Calculated properties

According to HSE06-D3(BJ)//r2SCAN+rVV10 with a ωB97M-V cluster correction, the reaction O-Si(SiCl3)(OH)2* + H2O → O-Si(OH)3* + SiHCl3 (co-reactant's ligand exchange; following O-H* + Si2Cl6 → O-Si(SiCl3)Cl2* + HCl and then O-Si(SiCl3)Cl2* + H2O → O-Si(SiCl3)Cl(OH)* + HCl and then O-Si(SiCl3)Cl(OH)* + H2O → O-Si(SiCl3)(OH)2* + HCl; the grafted Si is bonded to one O of the surface; SiCl3 = trichlorosilyl) on α-cristobalite SiO2(101) with 4.9 single silanols per nm² (1.63 nm² cell) (remark: r2SCAN+rVV10 missed its lab check on barriers; a higher saddle may lie on the way) has a reaction barrier with respect to the adsorbed initial state of 1.10 eV, a saddle-point energy relative to the reactant asymptote of 0.34 eV and an E$_{a}$,rev (from adsorbed products) of 1.97 eV.

According to rev-vdW-DF2//r2SCAN+rVV10, the etch step (*Si)SiF3 → *SiF + SiF2(g) (SiF2 leaving; once the site has reacted with 2 HF) on hydrogen-terminated silicon (110) with one Si-H bond per top-layer atom (computational cell spanning 1.25 nm² in the surface plane) (remark: r2SCAN+rVV10 missed its lab check on barriers; a lower path may exist) has an energy barrier of 1.52 eV.

At the r2SCAN+rVV10 level, the ligand transfer F* + BBr3 → Br* + BFBr2, which hands Br to a top Hf atom (originally bonded to 5 F and 1 O) on amorphous HfO$_{2}$ film surface carrying 6.7 fluorine atoms per nm² (simulation cell with a 1.19 nm² cross-section parallel to the surface) (remark: this method missed its lab check on barriers; no saddle was found; one patch of a glass that a learned potential made; the surface is metastable, as it has a lower form) shows an energy barrier from the adsorbed state of 0.87 eV.

According to HSE06-D3(BJ)//r2SCAN+rVV10, the reaction AsH2C(CH3)3(g) + Cl* → AsHC(CH3)3* + HCl(g) (exchange with a surface group; the molecule's H atom bonds to the surface group's Cl atom, and the rest of the molecule stays on the surface) at a surface Ga atom on otherwise clean GaAs(001) with the c(4×4)α reconstruction (neighbouring As with an attached H, centre dimer of its block, surface cell of 1.28 nm²) (remark: not checked against measurements; the barrier may be largely the molecule's release from another site) has an energy barrier measured from the adsorbed state of 1.78 eV and a ΔE$_{TS}$ with reactants at infinite separation as reference of 0.45 eV.

At the RPBE//r2SCAN+rVV10 level, the ligand transfer F* + GeCl4 → Cl* + GeFCl3, which hands Cl to a top Mg atom (originally bonded to 5 F) on MgF2(110) (1.58 nm² cell) (remark: r2SCAN+rVV10 missed its lab check on barriers; the saddle covers only part of the step) shows an energy barrier from the adsorbed state of 0.59 eV and a saddle-point energy relative to the separated reactants of 0.80 eV.

According to RPBE//r2SCAN+rVV10, the reaction O-SiH2Cl* + H2O → O-SiH2(OH)* + HCl (co-reactant's ligand exchange; following O-H* + SiH2Cl2 → O-SiH2Cl* + HCl; the grafted Si is bonded to one O of the surface) on amorphous InGaZnO4 with 6.9 OH per nm² (1.16 nm² cell) (remark: r2SCAN+rVV10 missed its lab check on barriers; one patch of a glass that a learned potential made; other bonds change too; the saddle covers only part of the step) has a forward activation energy, maximum minimum-to-transition-state rise of 1.28 eV, a ΔE$_{TS}$ with reactants at infinite separation as reference of 1.04 eV and a reverse activation barrier with an intermediate as starting state of 0.55 eV.

According to RPBE//r2SCAN+rVV10, the reaction C(CH3)3* → H* + CH2C(CH3)2(g) (β-hydride elimination; the group's β H atom goes to the Al atom that bore the alkyl) at two bonded surface atoms (Al-C(CH3)3 and bare As) on otherwise uncovered (110) surface of AlAs (cell cross-section 1.36 nm² parallel to the surface) (remark: not checked against measurements; a lower path may exist; the saddle covers only part of the step) has an activation barrier of 0.87 eV and an activation energy of the reverse reaction starting from the adsorbed products of 0.31 eV.

According to RPBE//r2SCAN+rVV10, the etch step (*Ge)3Ge(OH) + H2O(g) + NH3(g) → (*Ge)2Ge(OH)2 + *GeH + NH3(g) (H2O breaking the Ge-Ge back bond, with NH3 as the proton's relay) on Ge(111), with one H on each top Ge atom (1.25 nm² cell) (remark: r2SCAN+rVV10 missed its lab check on barriers) has an activation energy E$_{a}$ with respect to the adsorbed reactant state of 2.99 eV, a saddle-point energy relative to the separated-reactant asymptote of 2.64 eV and a reverse barrier height measured from the adsorbed product state of 1.37 eV.

At the r2SCAN+rVV10 level, the reaction O-H* + SiH2(NEt2)2 → O-SiH2(NEt2)* + HNEt2 (first ligand exchange) on chlorine-treated α-Al$_{2}$O$_{3}$(0001) carrying 5.1 terminal Cl/nm² and 5.1 bridging OH/nm² (cell cross-section 1.37 nm² parallel to the surface) (remark: this method missed its lab check on barriers) shows a barrier height with respect to an intermediate of 2.23 eV, a ΔE$_{TS}$ with reactants at infinite separation as reference of 0.38 eV and a reverse activation barrier with an intermediate as starting state of 2.39 eV.

At the rev-vdW-DF2 on r2SCAN+rVV10 geometries level, the reaction La-O + H2 → La-H + H-O of one molecule with one La-O bond in La$_{2}$Si$_{2}$O$_{7}$ with an amorphous structure (one representative bond of length 2.43 Å between the attacked La (bound to 8 O) and the departing O (bound to 1 Si and 2 La, at 108° and 157° to the bond)) (remark: barely checked against measurements; a learned potential made the glass; other bonds change too; probably about 0.2 eV too low, to judge by coupled cluster on molecules; the search is unsure in glasses with a metal; includes the molecule's move from another atom, where it may react more easily; the attacked bond doesn't fully break) shows a transition-state energy above the molecule's lowest state beside the bond of 1.51 eV.

At the HSE06-D3(BJ)//r2SCAN+rVV10 level, the reaction B(C2H5)3(g) → B(C2H5)2* + C2H5* (dissociative adsorption; B(C2H5)2 goes to the N rest atom and C2H5 to the Ga adatom) at an adatom and the nearest rest atom (bare Ga and bare N) on Ga-adatom-stabilized clean GaN(000-1)-(2×2) surface (cell cross-section 1.05 nm² parallel to the surface) (remark: r2SCAN+rVV10 missed its lab check on barriers) shows an energy barrier measured from the adsorbed state of 0.29 eV, a ΔE$_{TS}$ with reactants at infinite separation as reference of -0.99 eV, a reverse barrier of 2.49 eV and an overall reaction barrier, maximum energy rise from any state to a subsequent state of 0.29 eV.

According to HSE06-D3(BJ)//r2SCAN+rVV10, the ligand transfer F* + Al(C2H5)3 → C2H5* + AlF(C2H5)2, which hands C2H5 to a top Al atom (originally bonded to 6 F) on sixfold-coordinated site on the α-AlF$_{3}$ (01-12) surface (simulation cell with a 1.92 nm² cross-section parallel to the surface) (remark: r2SCAN+rVV10 missed its lab check on barriers; a higher saddle may lie on the way; a lower path may exist) has an energy barrier from the adsorbed state of 1.31 eV, a saddle-point energy relative to the separated reactants of -0.54 eV and an E$_{a}$,rev (from the adsorbed products) of 0.72 eV.

According to rev-vdW-DF2 on r2SCAN+rVV10 geometries, the reaction Si-O + NH3 → Si-NH2 + H-O of one molecule with one Si-O bond in amorphous Zn2SiO4 (at one 1.64 Å bond picked as typical, with the attacked Si bonded to 4 O, and the leaving O to 1 Si and 2 Zn at angles of 121° and 125° to the bond) (remark: barely checked against measurements; a learned potential made the glass; other bonds change too; probably about 0.2 eV too low, to judge by coupled cluster on molecules; the search is unsure in glasses with a metal; the highest of 2 saddles; includes the molecule's move from another atom, where it may react more easily; a higher saddle may lie on the way) has a transition-state energy above the molecule's lowest state beside the bond of 1.37 eV.

At the HSE06-D3(BJ)//r2SCAN+rVV10 level, the etch step (*N)2SiF2 + HF(g) → (*N)SiF3 + *NH (HF breaking the Si-N back bond; once the site has reacted with 1 HF) on a-Si$_{3}$N$_{4}$ surface model with 4.3 NH$_{2}$ sites and 4.3 NH sites per nm² (central Si with r(Si–F) = 1.59, 1.60 Å and r(Si–N) = 1.72, 1.73 Å before reaction, scissile bond 1.72 Å, A$_{cell}$ = 1.16 nm²) (remark: r2SCAN+rVV10 missed its lab check on barriers; its edge-sharing tetrahedra may be unusually reactive; one patch of a glass that a learned potential made; one site of one small amorphous model; the surface is metastable, as it has a lower form) shows an activation energy E$_{a}$ with respect to the adsorbed reactant state of 1.44 eV, a saddle-point energy relative to the separated-reactant asymptote of 0.68 eV and a reverse barrier of 1.64 eV.

At the rev-vdW-DF2//r2SCAN+rVV10 level, the reaction O-H* + O-TiCl3* → (O)2TiCl2* + HCl (later ligand exchange; following O-H* + TiCl4 → O-TiCl3* + HCl; the grafted Ti is bonded to two O and one OH of the surface) on amorphous Ta2O5 with 4.7 OH per nm² (1.27 nm² cell) (remark: r2SCAN+rVV10 missed its lab check on barriers; may be largely strain; one patch of a glass that a learned potential made) shows an activation barrier of 0.71 eV and an activation energy of the reverse reaction starting from the adsorbed products of 0.41 eV.

At the HSE06-D3(BJ)//r2SCAN+rVV10 level, the reaction H* + H* → H2(g) (recombinative desorption) at two bonded surface atoms (Ga-H and N-H) on otherwise clean GaN(10-10) with one Sc atom in the nearest like top site that isn't bonded to the site (cell cross-section 1.32 nm² parallel to the surface) (remark: r2SCAN+rVV10 missed its lab check on barriers) shows an activation barrier of 2.48 eV and an activation energy of the reverse reaction starting from the adsorbed products of 0.71 eV.

According to rev-vdW-DF2//r2SCAN+rVV10, the etch step *TiF + *O + HF(g) + HF(g) → *TiF-F + *O-H + HF(g), where F is shared with Ti (HF splitting its H-F bond over TiF and O, with a second HF as the proton's relay) on anatase TiO$_{2}$(101), fluorinated, with 5.2 terminal F and 5.2 bridging F nm⁻² (at a site with one Ti that starts bonded to O at 1.86, O at 1.93, O at 1.93, O at 1.96, O at 2.00 and F at 1.98 Å, 1.16 nm² cell) (remark: not checked against measurements) has an activation energy E$_{a}$ with respect to the adsorbed reactant state of 0.93 eV, a saddle-point energy relative to the separated-reactant asymptote of 0.35 eV, a reverse barrier height measured from the adsorbed product state of 0.08 eV and a largest forward energy span between any two states of the reaction profile, including desorption of 1.18 eV.

At the r2SCAN+rVV10 level, the ligand transfer F* + AlH(CH3)2 → H* + AlF(CH3)2, which hands H to a top Zr atom (originally bonded to 5 F and 3 O) on fluorinated m-ZrO$_{2}$(-111) with 18.0 F/nm² (simulation cell with a 1.33 nm² cross-section parallel to the surface) (remark: this method missed its lab check on barriers; a higher saddle may lie on the way; a lower path may exist; the saddle may be that of another motion; the starting site has a lower form; the surface is metastable, as it has a lower form) shows an energy barrier from the adsorbed state of 0.82 eV, a saddle-point energy relative to the separated reactants of -0.90 eV and an E$_{a}$,rev (from the adsorbed products) of 0.27 eV.

According to RPBE//r2SCAN+rVV10, the reaction SiH4(g) → SiH3* + H* (dissociative adsorption; SiH3 goes to the N rest atom and H to the In adatom) at an adatom and the nearest rest atom (bare In and bare N) on In-adatom-stabilized clean InN(000-1)-(2×2) surface (cell cross-section 1.30 nm² parallel to the surface) (remark: r2SCAN+rVV10 missed its lab check on barriers) has an energy barrier measured from the adsorbed state of 0.00 eV, a ΔE$_{TS}$ with reactants at infinite separation as reference of 0.07 eV, a reverse barrier of 2.36 eV and an overall reaction barrier, maximum energy rise from any state to a subsequent state of 0.07 eV.

At the PBE0-D3(BJ) on r2SCAN+rVV10 geometries level, the reaction Si-O + HBr → Si-Br + H-O of one molecule with one Si-O bond in amorphous SiOₓ with x = 1.75 (modelled as Si40O70) (at the bond with the lowest transition state found) (remark: barely checked against measurements; the glass is a bond-switching model; probably about 0.2 eV too low, to judge by coupled cluster on molecules) shows a transition-state energy above the molecule's lowest state beside the bond of 0.46 eV.

At the rev-vdW-DF2//r2SCAN+rVV10 level, the reaction CH4(g) + H* → CH3* + H2(g) (exchange with a surface group; the two bonds swap partners) at a surface Si atom on H/3C-SiC(001)-2×1 (cell cross-section 1.52 nm² parallel to the surface) (remark: not checked against measurements) shows an energy barrier measured from the adsorbed state of 3.25 eV, a ΔE$_{TS}$ with reactants at infinite separation as reference of 3.14 eV, an activation energy of the reverse reaction starting from the adsorbed products of 2.87 eV and a maximum uphill energy along the full pathway through desorption, from any state to any later one of 3.25 eV.

At the r2SCAN on r2SCAN+rVV10 geometries level, the reaction Si-O + HCl → Si-Cl + H-O of one molecule with one Si-O bond in Al$_{2}$SiO$_{5}$ with an amorphous structure (representative scissile bond of 1.63 Å, attacked Si center 4-fold coordinated by O, departing O 2-fold by Si with a bond angle of 137°) (remark: barely checked against measurements; a learned potential made the glass; other bonds change too; probably about 0.2 eV too low, to judge by coupled cluster on molecules; the search is unsure in glasses with a metal) shows a transition-state energy above the molecule's lowest state beside the bond of 1.51 eV.

At the HSE06-D3(BJ)//r2SCAN+rVV10 level, the ligand transfer F* + SiH4 → H* + SiH3F, which hands H to a top Ga atom (originally bonded to 3 F and 2 O) on fluorinated β-Ga2O3(010), with 11.6 F per nm² (1.37 nm² cell) (remark: r2SCAN+rVV10 missed its lab check on barriers; the surface is metastable, as it has a lower form) shows an energy barrier from the adsorbed state of 0.41 eV, a saddle-point energy relative to the separated reactants of -0.21 eV, an E$_{a}$,rev (from the adsorbed products) of 0.87 eV and an effective activation energy E$_{a}$,eff (largest uphill climb from any state to a later one, desorption included) of 0.76 eV.

According to HSE06-D3(BJ)//r2SCAN+rVV10, the etch step (*Ge)(*Si)(*SiH)GeF + HF(g) → (*Ge)(*Si)GeF2 + *SiH2 (HF breaking the Ge-Si dimer bond) on Si0.5Ge0.5(100)-(2×1), with one H on each dimer atom (at the Ge that starts bonded to F at 1.77, Si at 2.40, Si at 2.46 and Ge at 2.44 Å, whose 2.46 Å bond breaks, 1.22 nm² cell) (remark: r2SCAN+rVV10 missed its lab check on barriers; one random arrangement of the alloy) has an activation energy E$_{a}$ with respect to the adsorbed reactant state of 1.66 eV, a saddle-point energy relative to the separated-reactant asymptote of 1.17 eV and a reverse barrier of 1.78 eV.